Computed values

r2SCAN+rVV10 predicts that a Fe-for-Bi substitution (Fe_Bi) (site 1 of 2) in Bi3La4Te (I4/mmm) (1 in 12) has a density of electronic states g(E) within roughly 0.4 eV on either side of the Fermi level of 0.325 states/eV per atom.
HISS predicts that a La-for-Y substitution (La_Y) in BPtRh2Y (P2/m) (1 in 6) has a density of electronic states g(E) within roughly 0.4 eV on either side of the Fermi level of 0.059 states/eV per atom.
WC predicts that Ba3ZrTa2O9 (P4/mmm) has a density of electronic states g(E) within roughly 0.4 eV on either side of the Fermi level of 0.189 states/eV per atom.
r2SCAN gives W substituting for Hf (site 1 of 2) in MgHf4Se8 (R-3m) (1 in 8) a density of electronic states g(E) within roughly 0.4 eV on either side of the Fermi level of 0.308 states/eV per atom.
r2SCAN predicts that a neutral Pt-on-Ga antisite (Pt_Ga) (site 1 of 3) in Ga4Pd3PtSr2 (P-4m2) (30-atom cell) has a density of electronic states g(E) within roughly 0.4 eV on either side of the Fermi level of 0.461 states/eV per atom.
PBEsol gives a neutral Y vacancy (next to 3 Au and 4 Zn) in Y4Au3Zn (Pmm2) (32-atom cell) a density of electronic states g(E) within roughly 0.4 eV on either side of the Fermi level of 0.796 states/eV per atom.
HSE06 gives a Sn-for-Zn substitution (Sn_Zn) in AgLaZn2 (Fm-3m) (1 in 16) a density of electronic states g(E) within roughly 0.4 eV on either side of the Fermi level of 0.368 states/eV per atom.
HSE06 predicts that φ-Al10Mn3 has a density of electronic states g(E) within roughly 0.4 eV on either side of the Fermi level of 0.348 states/eV per atom, a spin polarization near the Fermi level of -1.17 % and a maximum local spin moment of 3.462 μ_B.
HISS predicts that a Na-for-Cu substitution (Na_Cu) in CuPt7 (Fm-3m) (1 in 4) has a density of electronic states g(E) within roughly 0.4 eV on either side of the Fermi level of 0.762 states/eV per atom.
HSEsol gives W2CoRuCu3Ni (C2/m) a density of electronic states g(E) within roughly 0.4 eV on either side of the Fermi level of 0.396 states/eV per atom, a spin polarization near the Fermi level of -4.04 % and a maximum local spin moment of 2.193 μ_B.
r2SCAN gives Cu substituting for Co in CoGaGe (P4/nmm) (1 in 8) a density of electronic states g(E) within roughly 0.4 eV on either side of the Fermi level of 0.347 states/eV per atom, a spin polarization near the Fermi level of 0.70 %, a total magnetization of the cell of 4.429 μ_B and a maximum local spin moment of 0.792 μ_B.
r2SCAN+SOC predicts that Li substituting for Zn (next to 2 Sc, 2 Y and 10 Zn) in YScZn6 (P4/mmm) (1 in 24) has a density of electronic states g(E) within roughly 0.4 eV on either side of the Fermi level of 0.271 states/eV per atom.
BEEF-vdW predicts that Ag4HfMg5 (P4/mmm) has a density of electronic states g(E) within roughly 0.4 eV on either side of the Fermi level of 0.451 states/eV per atom.
HSE06 predicts that Ge3Mo12Pt (Pmmm) has a density of electronic states g(E) within roughly 0.4 eV on either side of the Fermi level of 0.414 states/eV per atom.
r2SCAN+D3(BJ) predicts that a neutral Hf-on-Pt antisite (site 1 of 2) in HfPt4Se10 (P-3m1) (45-atom cell) has a density of electronic states g(E) within roughly 0.4 eV on either side of the Fermi level of 0.188 states/eV per atom.
r2SCAN gives a neutral vacant C site (Va_C) (site 2 of 3) in C5Ti3V2 (C2/m) (30-atom cell) a density of electronic states g(E) within roughly 0.4 eV on either side of the Fermi level of 0.309 states/eV per atom.
HSE06 predicts that B2 WMo (Pm-3m) has a density of electronic states g(E) within roughly 0.4 eV on either side of the Fermi level of 0.403 states/eV per atom.
PBEsol predicts that a neutral vacant Zn site (Va_Zn) in Ni4Zn (R-3m) (35-atom cell) has a density of electronic states g(E) within roughly 0.4 eV on either side of the Fermi level of 1.323 states/eV per atom, a spin polarization near the Fermi level of -49.36 %, a total magnetization of the cell of 12.71 μ_B and a maximum local spin moment of 0.638 μ_B.
r2SCAN gives a neutral vacant In site (Va_In) (12-fold site) in In4IrPtSc2 (Amm2) (24-atom cell) a density of electronic states g(E) within roughly 0.4 eV on either side of the Fermi level of 0.496 states/eV per atom.
N12 predicts that a neutral vacant Pd site (Va_Pd) (site 3 of 3) in Cu6LaPd6 (C2/m) (26-atom cell) has a density of electronic states g(E) within roughly 0.4 eV on either side of the Fermi level of 0.333 states/eV per atom.
BEEF-vdW predicts that a neutral vacant Cl site (Va_Cl) (site 1 of 3) in Cl5IRu2 (Amm2) (32-atom cell) has a density of electronic states g(E) within roughly 0.4 eV on either side of the Fermi level of 0.775 states/eV per atom.
HSE06 predicts that a neutral vacant Al site (Va_Al) (13-fold site) in Al6RhZn2 (P31m) (27-atom cell) has a density of electronic states g(E) within roughly 0.4 eV on either side of the Fermi level of 0.301 states/eV per atom.
PBEsol gives a Pb-for-In substitution (Pb_In) in FIn2La6N (Fm-3m) (1 in 8) a density of electronic states g(E) within roughly 0.4 eV on either side of the Fermi level of 0.742 states/eV per atom.
r2SCAN gives a neutral Hf-on-Te antisite (Hf_Te) in a sheet of AsHf2SiTe2 (54-atom cell) a density of electronic states g(E) within roughly 0.4 eV on either side of the Fermi level of 0.271 states/eV per atom.
HSE06 predicts that Ti substituting for Ir in MoIr3 (P63/mmc) (1 in 18) has a density of electronic states g(E) within roughly 0.4 eV on either side of the Fermi level of 0.522 states/eV per atom.
PBEsol gives an Ag-for-Tl substitution (Ag_Tl) in Li2Tl (Cmcm) (1 in 12) a density of electronic states g(E) within roughly 0.4 eV on either side of the Fermi level of 0.295 states/eV per atom.
HSE12s gives a neutral Nb vacancy (next to 1 Al and 13 Nb) in Nb8Al (Fmmm) (36-atom cell) a density of electronic states g(E) within roughly 0.4 eV on either side of the Fermi level of 0.887 states/eV per atom.
OFR2 predicts that Ga5LaPd (P4/mmm) has a density of electronic states g(E) within roughly 0.4 eV on either side of the Fermi level of 0.415 states/eV per atom.
HSE06 predicts that V substituting for Cr (site 1 of 2) in MoCrC2 (P-3m1) (1 in 8) has a density of electronic states g(E) within roughly 0.4 eV on either side of the Fermi level of 0.351 states/eV per atom.
LDA predicts that an As-for-Sb substitution (As_Sb) (4-fold site) in Cu4PdSb3Sr2 (C222) (1 in 9) has a density of electronic states g(E) within roughly 0.4 eV on either side of the Fermi level of 0.292 states/eV per atom.
N12 gives a Cr-for-Nb substitution (Cr_Nb) in AlCNb2 MAX phase (1 in 16) a density of electronic states g(E) within roughly 0.4 eV on either side of the Fermi level of 0.414 states/eV per atom.
PBEsol gives an Au-for-Pt substitution (Au_Pt) (site 2 of 2) in Pd7Pt4Rh (P-3m1) (8.33% Au) a density of electronic states g(E) within roughly 0.4 eV on either side of the Fermi level of 1.641 states/eV per atom.